SrGe8 (P-3m1), (0001) surface | r2SCAN | vacuum work function: 2.05 eV
B₂CN (012) (Pmma, #51) | r2SCAN | vacuum work function: 3.72 eV
RaAu (Pnma), (211) surface | r2SCAN | vacuum work function: 2.36 eV
TiW (Fd-3m), (331) surface | PBEsol | vacuum work function: 4.02 eV
A15 Mo₃Ge (210) | r2SCAN | vacuum work function: 4.42 eV
ZrGeSi (021) (Cmcm, #63) | r2SCAN | vacuum work function: 4.71 eV
Ni₄SiB (10-1) (P2₁/m, #11), no spin | r2SCAN | vacuum work function: 4.99 eV
W₇N (123) (I4/m, #87) | r2SCAN | vacuum work function: 4.94 eV